First-principles data

* one iodine atom incorporated on the aluminum sublattice in the outermost plane of the aluminum-terminated (100) face of RuAl: rev-vdW-DF2 (remark: this method missed its lab check on pure metals; metastable, as the impurity lies lower away from the site) I-for-Al substitutional energy with μ(I) = E(HI, gas) − ½E(H<sub>2</sub>, gas) and μ(Al) = E(solid Al) per atom 1.02 eV, segregation energy relative to the equivalent site 5.8 Å below the surface (negative if this site is favored) -2.03 eV
* IGZO (P2/m), Au<sub>Ga</sub>, Ga and Zn ordered in rows, charge +1, spin 1/2, about Cs symmetry, nucleus: Zn with 4 O at 1.95 to 2.00 Å, 2.0 Å from the atom with the most spin, mean of 2 alike: r2SCAN on HSE06 geometries (remark: the isotropic part lacks core polarization) ⁶⁷Zn isotropic hyperfine interaction A<sub>iso</sub> -12.2 MHz, axial component (A∥ − A<sub>iso</sub>)/2 of the ⁶⁷Zn hyperfine tensor 2.57 MHz